Crystal & Case & Functional & Remark & Result \\
\hline
initially clean w-ZnO(10-10) after exchanging 1.5 O per nm² for 2 Cl each & reaction O(surface) + Cl2(g) → 2 Cl(surface) + 1/2 O2(g), 1.34 nm² surface cell & rev-vdW-DF2//r²SCAN+rVV10 & not checked against measurements & mean reaction energy (from zero up to this coverage) -1.52 eV \\
Cl adsorbed on clean Ru(0001), coverage 4.0 nm⁻² & reaction HCl(g) → Cl(surface) + 1/2 H2(g), 0.76 nm² surface cell & r²SCAN+rVV10 & this method missed its lab check & mean reaction energy (from zero up to this coverage) -1.87 eV \\
O adsorbed on clean W(110), coverage 4.7 nm⁻² & reaction O(g) → O(surface), 0.85 nm² surface cell & rev-vdW-DF2//r²SCAN+rVV10 & r2SCAN+rVV10 missed its lab check & mean reaction energy (from zero up to this coverage) -7.44 eV \\
initially bare Pt(111), after adsorbing 1.2 Cl per nm² & reaction HCl(g) → Cl(surface) + 1/2 H2(g), 0.80 nm² cell & RPBE//r²SCAN+rVV10 & r2SCAN+rVV10 missed its lab check; r2SCAN+rVV10's magnetism here may be an artefact & mean reaction energy (from zero up to this coverage) 0.02 eV \\
Si$_{0.5}$Ge$_{0.5}$(100)-(2×1) with one H per dimer atom, after taking up 2.4 HF per nm² & reaction HF(g) → HF(surface, split or whole), 1.23 nm² surface cell & RPBE//r²SCAN+rVV10 & r2SCAN+rVV10 missed its lab check on metals; a rebuilt layer, which a real surface needn't reach; one random arrangement of the alloy & mean reaction energy (from zero up to this coverage) -1.01 eV; mean reaction energy (from 1.6 per nm² up to this coverage) -1.40 eV \\
restructured amorphous Si$_3$N$_4$ surface bearing NH$_2$ and NH following uptake of 0.9 HF per nm² & reaction HF(g) → HF(surface, split or whole), 1.16 nm² surface cell & r²SCAN+rVV10 & not checked against measurements; a rebuilt layer, which a real surface needn't reach; its edge-sharing tetrahedra may be unusually reactive; one patch of a glass that a learned potential made & mean reaction energy (from zero up to this coverage) -2.90 eV \\
hydroxylated monoclinic ZrO2(-111), with 4.5 bridging OH per nm², after replacing 1.5 OH per nm² by Cl & reaction OH(surface) + 1/2 Cl2(g) → Cl(surface) + 1/2 O2(g) + 1/2 H2(g), 1.33 nm² cell & RPBE//r²SCAN+rVV10 & not checked against measurements & mean reaction energy (from zero up to this coverage) 0.94 eV \\
initially clean rutile TiO$_2$(110) with 3.5 O atoms per nm² each replaced by 2 Br atoms & reaction O(surface) + 2 HBr(g) → 2 Br(surface) + H2O(g), 1.15 nm² surface cell & RPBE//r²SCAN+rVV10 & not checked against measurements; sensitive to the slab's thickness & mean reaction energy (from zero up to this coverage) 0.14 eV; mean reaction energy (from 2.6 per nm² up to this coverage) 0.91 eV \\